CrTiZrN3 (I4mm) by r2SCAN+rVV10 -> net moment 0.41 μB per atom
SrMn$_2$Ge$_2$ (Fmmm) by optB86b-vdW -> calculated band gap 0.00 eV
Hg$_2$SrZnO$_4$ (P2/m) by PBEsol -> mean electron mass 0.48 electron masses
CdZn3O4 (I-42m) by SevenNet-l3i5 (machine-learned potential) -> lowest optical phonon at the zone centre (negative if imaginary) 103.8 cm⁻¹
WRuNi$_2$ (I-4m2) by HSE03 -> calculated band gap 0.00 eV
Ni3Ag6In2 (C2/m) by PBEsol -> energy of formation 0.07 eV per atom
Mg$_4$Zn$_3$O$_7$ (R3), Al-on-Zn substitution (AlZn), 1 in 6 by HSE06 -> calculated widest gap near the Fermi level 4.012 eV, calculated gap between filled and empty levels 0.000 eV
Ag4GeSb3Te8 (R-3m), neutral Ge-on-Te antisite (next to 3 Ag and 3 Sb), 32-atom cell by r2SCAN-L -> density of states within about 0.4 eV of the Fermi level 0.364 states/eV per atom
VP$_4$ (001) surface (C2/c), 5.4 Å film by LDA (remark: doubtful: it includes the strain energy of another functional's geometry) -> surface energy 1.23 J/m²
Sr$_2$Au$_3$Ga$_6$ (10-10) surface (P-62m), 20.3 Å film by r²SCAN -> density of states within about 0.2 eV of the Fermi level 0.376 states/eV per atom
Pb3Sn2S2Te3 (Cm), (010) surface, 8.7 Å film by r²SCAN (remark: doubtful: it includes the strain energy of another functional's geometry) -> surface energy 0.23 J/m²
Pb$_2$TiNbO$_6$ (Fm-3m), Al-on-Pb substitution (AlPb), 1 in 8 by r²SCAN -> substitution energy 1.06 eV
HfCrRuAl (F-43m), neutral vacancy on the Al sublattice (VAl), 32-atom cell, from the pure elements by TM -> defect formation energy 5.23 eV
SrPtCuGa2 (P4/nmm), Zn substituting for Ga (5-fold site), 25% Zn by r²SCAN -> lattice constant a 4.435 Å, lattice constant c 9.823 Å, mean distance from the doped site to its 5 nearest neighbours 2.499 Å, change in volume per atom -0.152 %
Zr$_2$TiNi$_4$Sb$_4$ (I-42m), Pb-on-Sb substitution (PbSb) (site 1 of 2), 1 in 12 by r²SCAN -> substitution energy 1.61 eV
Bi$_3$GaO$_6$ (001) surface (P2$_1$/c), 16.2 Å film by PBEsol (remark: doubtful: the cells may differ in a second way, such as a distortion that only some of them made, so their differences needn't come from the stated change) -> ionization potential 5.01 eV